Simulation summary

Q: What does r2SCAN give for CaAcRhZn (Amm2)?
A: The unscreened plasma frequency is 3.36 eV, the vF,rms is 4.42 ×10⁵ m/s, the ρλ is 20.9 ×10⁻¹⁶ Ω m², the lowest plasma frequency ωp is 2.66 eV, the ωp,max is 3.74 eV and the best-axis ρλ is 17.8 ×10⁻¹⁶ Ω m².

Q: What does r2SCAN give for Co2Zn2B (P4/mbm)?
A: The unscreened plasma frequency is 1.23 eV, the vF,rms is 2.35 ×10⁵ m/s, the ρλ is 93.9 ×10⁻¹⁶ Ω m², the lowest plasma frequency ωp is 0.87 eV, the ωp,max is 1.74 eV and the best-axis ρλ is 77.9 ×10⁻¹⁶ Ω m².

Q: What does r2SCAN give for Ca2Ni3ZnAs4 (P-4m2)?
A: The unscreened plasma frequency is 3.60 eV, the vF,rms is 5.22 ×10⁵ m/s, the ρλ is 20.4 ×10⁻¹⁶ Ω m², the lowest plasma frequency ωp is 2.53 eV, the ωp,max is 4.03 eV and the best-axis ρλ is 16.3 ×10⁻¹⁶ Ω m².

Q: What does r2SCAN give for BaCu2Zn (R3m)?
A: The unscreened plasma frequency is 5.03 eV, the vF,rms is 5.98 ×10⁵ m/s, the ρλ is 13.2 ×10⁻¹⁶ Ω m², the lowest plasma frequency ωp is 3.16 eV, the ωp,max is 5.74 eV and the best-axis ρλ is 10.9 ×10⁻¹⁶ Ω m².

Task: estimate the r2SCAN result for Ce2Si7 (Cmmm).
Answer: unscreened plasma frequency 3.89 eV, vF,rms 3.67 ×10⁵ m/s, ρλ 13.0 ×10⁻¹⁶ Ω m², lowest plasma frequency ωp 3.56 eV, ωp,max 4.26 eV and best-axis ρλ 11.0 ×10⁻¹⁶ Ω m²

Q: What does r2SCAN give for LaRh4Sn (F-43m)?
A: The unscreened plasma frequency is 3.28 eV, the vF,rms is 2.95 ×10⁵ m/s and the ρλ is 15.6 ×10⁻¹⁶ Ω m².

Q: What does r2SCAN give for Rh7PtGa4 (P-1)?
A: The unscreened plasma frequency is 3.61 eV, the vF,rms is 3.13 ×10⁵ m/s, the ρλ is 13.0 ×10⁻¹⁶ Ω m², the lowest plasma frequency ωp is 2.88 eV, the ωp,max is 4.09 eV and the best-axis ρλ is 10.9 ×10⁻¹⁶ Ω m².

Q: What does r2SCAN give for YHf2N3 (Immm)?
A: The unscreened plasma frequency is 7.19 eV, the vF,rms is 10.1 ×10⁵ m/s, the ρλ is 9.79 ×10⁻¹⁶ Ω m², the lowest plasma frequency ωp is 6.92 eV, the ωp,max is 7.40 eV and the best-axis ρλ is 9.33 ×10⁻¹⁶ Ω m².

Q: What does r2SCAN+rVV10 give for K3Pd3As2 (R-3m)?
A: The unscreened plasma frequency is 2.11 eV, the vF,rms is 3.23 ×10⁵ m/s, the ρλ is 37.8 ×10⁻¹⁶ Ω m², the lowest plasma frequency ωp is 2.07 eV, the ωp,max is 2.17 eV and the best-axis ρλ is 33.0 ×10⁻¹⁶ Ω m².

Task: estimate the r2SCAN result for Y8Ru3Au2 (Cmmm).
Answer: unscreened plasma frequency 2.89 eV, vF,rms 3.50 ×10⁵ m/s, ρλ 22.1 ×10⁻¹⁶ Ω m², lowest plasma frequency ωp 2.67 eV, ωp,max 3.11 eV and best-axis ρλ 21.0 ×10⁻¹⁶ Ω m²

Q: What does r2SCAN give for TaWAl6 (P4/mmm)?
A: The unscreened plasma frequency is 3.44 eV, the vF,rms is 4.09 ×10⁵ m/s, the ρλ is 18.4 ×10⁻¹⁶ Ω m², the lowest plasma frequency ωp is 3.26 eV, the ωp,max is 3.52 eV and the best-axis ρλ is 16.7 ×10⁻¹⁶ Ω m².

Task: estimate the r2SCAN result for TiMn2 (P6_3/mmc).
Answer: unscreened plasma frequency 1.99 eV, vF,rms 1.92 ×10⁵ m/s, ρλ 26.1 ×10⁻¹⁶ Ω m², lowest plasma frequency ωp 1.51 eV, ωp,max 2.70 eV and best-axis ρλ 14.7 ×10⁻¹⁶ Ω m²

Task: estimate the r2SCAN+rVV10 result for Rb3Pb2CeS6 (C2/m).
Answer: unscreened plasma frequency 1.51 eV, vF,rms 2.06 ×10⁵ m/s, ρλ 46.8 ×10⁻¹⁶ Ω m², lowest plasma frequency ωp 0.29 eV, ωp,max 1.85 eV and best-axis ρλ 31.1 ×10⁻¹⁶ Ω m²

Q: What does r2SCAN give for La2Ag6In (P-3m1)?
A: The unscreened plasma frequency is 3.79 eV, the vF,rms is 4.96 ×10⁵ m/s, the ρλ is 18.7 ×10⁻¹⁶ Ω m², the lowest plasma frequency ωp is 3.60 eV, the ωp,max is 4.15 eV and the best-axis ρλ is 17.8 ×10⁻¹⁶ Ω m².

Task: estimate the r2SCAN result for V3Sb4 (C2/m).
Answer: unscreened plasma frequency 1.34 eV, vF,rms 2.65 ×10⁵ m/s, ρλ 78.7 ×10⁻¹⁶ Ω m², lowest plasma frequency ωp 0.89 eV, ωp,max 1.79 eV and best-axis ρλ 47.3 ×10⁻¹⁶ Ω m²

Task: estimate the r2SCAN result for Mg2Ni3Si Laves phase.
Answer: unscreened plasma frequency 3.75 eV, vF,rms 4.37 ×10⁵ m/s, ρλ 16.7 ×10⁻¹⁶ Ω m², lowest plasma frequency ωp 2.81 eV, ωp,max 5.15 eV and best-axis ρλ 9.50 ×10⁻¹⁶ Ω m²

Q: What does r2SCAN+rVV10 give for Li4Ba3Sb4 (Immm)?
A: The unscreened plasma frequency is 0.69 eV, the vF,rms is 2.80 ×10⁵ m/s, the ρλ is 315 ×10⁻¹⁶ Ω m², the lowest plasma frequency ωp is 0.16 eV, the ωp,max is 1.00 eV and the best-axis ρλ is 157 ×10⁻¹⁶ Ω m².

Q: What does r2SCAN give for EuPt2Si2 (I4/mmm)?
A: The unscreened plasma frequency is 4.14 eV, the vF,rms is 4.22 ×10⁵ m/s, the ρλ is 13.4 ×10⁻¹⁶ Ω m², the lowest plasma frequency ωp is 3.02 eV, the ωp,max is 4.60 eV and the best-axis ρλ is 11.0 ×10⁻¹⁶ Ω m².

Task: estimate the r2SCAN result for Rh2IrS6 (C2/m).
Answer: unscreened plasma frequency 1.75 eV, vF,rms 2.69 ×10⁵ m/s, ρλ 45.9 ×10⁻¹⁶ Ω m², lowest plasma frequency ωp 1.33 eV, ωp,max 2.24 eV and best-axis ρλ 30.1 ×10⁻¹⁶ Ω m²

Q: What does r2SCAN give for La3Pd8Zn (R3m)?
A: The unscreened plasma frequency is 2.55 eV, the vF,rms is 3.74 ×10⁵ m/s, the ρλ is 29.0 ×10⁻¹⁶ Ω m², the lowest plasma frequency ωp is 2.24 eV, the ωp,max is 2.70 eV and the best-axis ρλ is 25.7 ×10⁻¹⁶ Ω m².

Q: What does r2SCAN give for Ga6AlSn (P4/mmm)?
A: The unscreened plasma frequency is 10.15 eV, the vF,rms is 14.6 ×10⁵ m/s, the ρλ is 7.24 ×10⁻¹⁶ Ω m², the lowest plasma frequency ωp is 8.92 eV, the ωp,max is 10.71 eV and the best-axis ρλ is 6.56 ×10⁻¹⁶ Ω m².

Q: What does r2SCAN give for CaCu4ZnGa2 (R-3m)?
A: The unscreened plasma frequency is 6.48 eV, the vF,rms is 8.53 ×10⁵ m/s, the ρλ is 10.6 ×10⁻¹⁶ Ω m², the lowest plasma frequency ωp is 4.46 eV, the ωp,max is 7.29 eV and the best-axis ρλ is 8.92 ×10⁻¹⁶ Ω m².

Task: estimate the r2SCAN result for cubic Pt3Al.
Answer: unscreened plasma frequency 4.77 eV, vF,rms 4.32 ×10⁵ m/s and ρλ 9.85 ×10⁻¹⁶ Ω m²

Q: What does r2SCAN give for YPd4CuSn2 (R-3m)?
A: The unscreened plasma frequency is 5.18 eV, the vF,rms is 6.43 ×10⁵ m/s, the ρλ is 12.4 ×10⁻¹⁶ Ω m², the lowest plasma frequency ωp is 3.74 eV, the ωp,max is 5.77 eV and the best-axis ρλ is 10.3 ×10⁻¹⁶ Ω m².